Q: What does PBE+D3 give for a (100)-oriented surface of α-cristobalite SiO2 (7.6 Å thick film)?
A: The ionization energy is 8.01 eV.
In the lab, SiO2 (amorphous) shows an ionisation energy of 9.4 eV.